Simulation summary

When Y3TiO6 (P-1) is calculated with r²SCAN+U, the maximum local magnetic moment is 0.67 μ_B, the saturation magnetisation μ_0M_s is 0.00 T and the lowest energy among non-FM spin configurations, referenced to FM is -4 meV per magnetic atom.